Calculated properties

| compound | symmetry | case | theory | area fraction of {1 2 14} facets in the Wulff shape [%] |
|---|---|---|---|---|
| eta-Hf3N2 | R-3m | face: (1 2 14) | r2SCAN meta-GGA | 3 |